Simulation summary

MgZnF4 in I41md / PBE+D3(BJ) (remark: doubtful: it includes the strain energy of another functional's geometry) / formation energy referenced to the P42/mnm phases of MgF2 and ZnF2: 5.822 meV per atom